| Compound | System | Theory | Remark | ZPE-uncorrected reaction energy (electronic energies only) [eV] | Reaction free energy at 200 °C with each gas at 1 bar [eV] | Reaction free energy at 300 °C with each gas at 1 bar [eV] | Reaction free energy at 400 °C with each gas at 1 bar [eV] |
|---|---|---|---|---|---|---|---|
| reaction Ti(CH3)Cl3(g) + 33/8 SiH2I2(g) → TiSi2(s) + 1/4 SiI3CH3(g) + 15/8 SiI4(g) + 9/4 H2(g) + 3/4 CH4(g) + 3 HCl(g) | - | rev-vdW-DF2 | this method missed its lab check, putting depositions too far uphill | 0.87 | -0.29 | -0.53 | -0.77 |
| reaction Ni(tmeda)Cl2(g) + HCHO(g) → Ni(s) + tmeda(g) + CO(g) + 2 HCl(g) | tmeda: tetramethylethylenediamine | rev-vdW-DF2 | this method missed its lab check, putting depositions too far uphill | 1.06 | -0.70 | -1.01 | -1.32 |
| overall deposition reaction TaBr5(g) + 5/3 NH3(g) → TaN(s) + 1/3 N2(g) + 5 HBr(g) | - | RPBE//rev-vdW-DF2 | this method missed its lab check, putting depositions too far uphill | 3.09 | 0.97 | 0.64 | 0.32 |
| reaction 5 MoH2Cp2(g) + 3 SiCl4(g) + 11 H2(g) → Mo5Si3(s) + 5 CpH(g) + 15/2 C2H4(g) + 5 C2H2(g) + 12 HCl(g) | - | rev-vdW-DF2 | this method missed its lab check, putting depositions too far uphill | 17.04 | 7.94 | 5.90 | 3.90 |